DFT results

At the DFT-HSE06 level, tetragonal Ti₅In₄ [I4/mmm] shows a theoretical electronic band gap of 0.00 eV. According to DFT-HSE06, the (001) surface of Hf2Zr2N3 [C2/m] (10.8 Å film) has a theoretical electronic band gap of 0.00 eV. According to HSEsol, the (010) surface of orthorhombic Sc₂MnRh₃ [Cmmm] (13.1 Å film) has a theoretical electronic band gap of 0.00 eV. According to DFT-HSE06, the (10-10) surface of La2Ir [P-3m1] (14.6 Å film) has a theoretical electronic band gap of 0.00 eV. According to TASK, the (110) surface of tetragonal Nb₄Mo [I4/m] (10.3 Å film) has a theoretical electronic band gap of 0.00 eV. According to HSE12s, Co3CuNi [Cm] has a theoretical electronic band gap of 0.00 eV. According to DFT-HSE06, the (110) surface of tetragonal LaPtAs [I4₁md] (7.4 Å film) has a theoretical electronic band gap of 0.34 eV. According to BEEF-vdW, the (101̄0) surface of trigonal Ni₂Zn₂Ge [P3̄m1] (6.8 Å film) has a theoretical electronic band gap of 0.00 eV. At the HSE06+D3(BJ) level, a two-dimensional structure of orthorhombic TaMoTe₄ [Pmn2₁] (2 layers) shows a theoretical electronic band gap of 0.00 eV. At the DFT-HSE06 level, TaPt2Se3Te3 [Cm] shows a theoretical electronic band gap of 0.00 eV. At the DFT (LDA) level, the (100) surface of CrIr2Rh [I4/mmm] (7.5 Å film) shows a theoretical electronic band gap of 0.00 eV. At the DFT-HSE06 level, a two-dimensional structure of monoclinic CdSn₂O₂Br₂ [C2/m] (1 layer) shows a theoretical electronic band gap of 3.35 eV. At the DFT-r2SCAN level, the (10-10) surface of Sc3Rh2PdGa3 [P-62m] (6.2 Å film) shows a theoretical electronic band gap of 0.00 eV. According to DFT (LDA), the (112̄0) surface of hexagonal SrAgCu [P6̄m2] (13.4 Å film) has a theoretical electronic band gap of 0.00 eV. At the rev-vdW-DF2 level, In6Ga2TeSe5S2 [Cm] shows a theoretical electronic band gap of 0.17 eV. At the DFT-HSE06 level, the (100) surface of monoclinic Ru₂Co₃ [C2/m] (3.6 Å film) shows a theoretical electronic band gap of 0.00 eV. According to sX-LDA, trigonal Ba₃Bi₂S₈ [P3̄m1] has a theoretical electronic band gap of 0.82 eV. At the DFT-HSE06 level, the (110) surface of tetragonal Hf₂PdCu [P4/mmm] (4.6 Å film) shows a theoretical electronic band gap of 0.00 eV. According to DFT-HSE06, monoclinic Sr₂N₂Cl [C2/c] has a theoretical electronic band gap of 0.00 eV. According to r2SCAN+D3(BJ)-ATM, the (101) surface of tetragonal Zr₂N₂O [I4/mmm] (11.3 Å film) has a theoretical electronic band gap of 2.40 eV. At the HISS+SOC level, a slab cut parallel to the (010) plane of Sc₃In₂Se₆ (about 12 Å thick (on the ordered crystal's own axes), with Bi for the outermost In) shows a theoretical electronic band gap of 0.00 eV. According to DFT-HSE06, the (010) surface of Cs2CaCd2S4 [C2/m] (6.3 Å film) (remark: doubtful: the cell's symmetry or starting geometry may have kept it from a lower structure) has a theoretical electronic band gap of 1.91 eV. At the mBEEF level, the (101) surface of tetragonal SrY₄In₅ [P4/mmm] (11.1 Å film) shows a theoretical electronic band gap of 0.00 eV. At the WC level, orthorhombic CsNa₂TaSe₂S₂ [Fmm2] shows a theoretical electronic band gap of 2.16 eV.